Simulation summary

With r2SCAN+U, we obtain for VMnSbO6 (Pbcn) a mean net atomic charge of Mn from Bader analysis of 1.65 e, a mean net atomic charge of V from Bader analysis of 2.33 e, a mean net atomic charge of Sb from Bader analysis of 3.11 e and a mean net atomic charge of O from Bader analysis of -1.18 e.
With r2SCAN, we obtain for In4AuRhY2 (Amm2) a mean net atomic charge of Y from Bader analysis of 1.67 e, a mean net atomic charge of Rh from Bader analysis of -1.35 e, a mean net atomic charge of Au from Bader analysis of -1.53 e and a mean net atomic charge of In from Bader analysis of -0.12 e.
Calculations on SnAlS2 (P3m1) with r2SCAN+rVV10 yield a mean net atomic charge of Al from Bader analysis of 2.38 e, a mean net atomic charge of Sn from Bader analysis of 0.56 e and a mean net atomic charge of S from Bader analysis of -1.47 e.
Calculations on Sr5(BO3)3Br (C2221) with r2SCAN yield a mean net atomic charge of Sr from Bader analysis of 1.63 e, a mean net atomic charge of B from Bader analysis of 2.39 e, a mean net atomic charge of O from Bader analysis of -1.62 e and a mean net atomic charge of Br from Bader analysis of -0.78 e.